When the (001) surface plane of Ti-V compound TiV3 (space group Cmcm) (4.2 Å thin film) is calculated with MVS, the density of states within about 0.2 eV of the Fermi level is 0.956 states/eV per atom.